Within BEEF-vdW, KNaPdSe₂ (110) (space group Cmc2₁) (14.3 Å film) is found to have an ionisation energy of 3.9 eV. A (110)-oriented film of Ba₂AuP (about 8 Å thick (on the ordered crystal's own axes), with Sb for the outermost P) was studied in DFT (r2SCAN), where its ionisation energy equals 3.1 eV. The (010) surface of Nb2Te3 (space group P21/m) (5.4 Å film) was studied in HSE12s (remark: doubtful: this k-mesh is coarse for a metal), where its ionisation energy equals 5.0 eV. Within HISS, the (100) surface of RbAuSe (space group Cmcm) (10.1 Å film) is found to have an ionisation energy of 4.9 eV. Within hybrid DFT (HSE06), ZnWN₂ (11-20) (space group P6₃/mmc) (5.8 Å film) is found to have an ionisation energy of 4.0 eV. ZnSnO₃ (010) (space group Pnc2) (3.9 Å film) was studied in DFT (r2SCAN), where its ionisation energy equals 6.4 eV. SrCa₂Te₃ (010) (space group Immm) (9.6 Å film) was studied in DFT (r2SCAN), where its ionisation energy equals 4.8 eV. BaMgBiF (100) (space group P4/nmm) (7.0 Å film) was studied in PBEsol+D3, where its ionisation energy equals 2.9 eV. Within hybrid DFT (HSE06), Ca₂Ti₃O₈ (110) (space group C2/m) (10.4 Å film) is found to have an ionisation energy of 7.0 eV. The (100) surface of KNa2VO4 (space group I-42m) (11.5 Å film) was studied in DFT (r2SCAN), where its ionisation energy equals 6.5 eV. The (11-20) surface of ZnTiF6 (space group R-3) (13.3 Å film) was studied in hybrid DFT (HSE06), where its ionisation energy equals 10.2 eV. Within N12, InGaNAs (110) (space group Pmc2₁) (9.9 Å film) is found to have an ionisation energy of 4.8 eV. Within r2SCAN+D3(BJ), an atomically thin sheet of VOBr₂ (space group Immm) (2 layers) is found to have an ionisation energy of 6.7 eV. RbAuBr₄ (001) (space group P2₁/c) (4.4 Å film) was studied in hybrid DFT (HSE06), where its ionisation energy equals 7.3 eV. Within hybrid DFT (HSE06), an atomically thin sheet of Bi₂Se₂Te (remark: doubtful) is found to have an ionisation energy of 5.9 eV. Within DFT (r2SCAN), SrTe₃ (100) (space group P-42₁m) (15.5 Å film) is found to have an ionisation energy of 5.3 eV. RbScTe₂ (11-20) (space group R-3m) (8.5 Å film) was studied in HISS, where its ionisation energy equals 4.9 eV. Within DFT (PBEsol), a (110) film of PbZrF6 (about 9 Å thick, with H for the outermost F) is found to have an ionisation energy of 6.0 eV. The (11-20) surface of KAgF6 (space group R-3m) (11.5 Å film) was studied in HSEsol, where its ionisation energy equals 11.4 eV. The (11-20) surface of InGa4As3Sb2 (space group R3m) (4.2 Å film) was studied in SG4, where its ionisation energy equals 5.0 eV. Within DFT (PBEsol), FrSeO₂F (010) (space group P2₁/m) (9.9 Å film) is found to have an ionisation energy of 6.6 eV. A sheet of 2H-CdI2 (space group P-3m1) (3 layers) was studied in rev-vdW-DF2, where its ionisation energy equals 6.4 eV. Within HSE06+D3, a sheet of SnI2O6F2 (space group P21) (1 layer) is found to have an ionisation energy of 8.3 eV. The (010) surface of CdSiN2 (space group Pna21) (16.7 Å film) was studied in DFT-LDA, where its ionisation energy equals 5.9 eV. A (010)-oriented film of Ga₃Al₂NP₄ (about 8 Å thick (on the ordered crystal's own axes), with Sb for the outermost P) was studied in hybrid DFT (HSE06), where its ionisation energy equals 5.2 eV. GaAl₄PAs₄ (100) (space group Imm2) (4.0 Å film) was studied in DFT (r2SCAN), where its ionisation energy equals 5.9 eV. The (10-10) surface of Pb2Sn4S3Se3 (space group P-3m1) (3.6 Å film) was studied in r2SCAN+rVV10, where its ionisation energy equals 4.9 eV. Within TASK, ordered Mg₀.₅Cd₀.₅S (010) (space group Cm) (4.1 Å film) is found to have an ionisation energy of 6.7 eV. Within DFT (r2SCAN), Ag₂AlF₅ (100) (space group Immm) (9.2 Å film) is found to have an ionisation energy of 6.3 eV. InAl₂As₃ (010) (space group Pmn2₁) (12.4 Å film) was studied in DFT (r2SCAN), where its ionisation energy equals 5.3 eV. Within DFT (r2SCAN), PtGeTe (001) (space group P2₁3) (15.6 Å film) is found to have an ionisation energy of 4.9 eV. Ag₄SiO₄ (001) (space group P4₂/n) (9.3 Å film) was studied in DFT (PBEsol), where its ionisation energy equals 6.2 eV.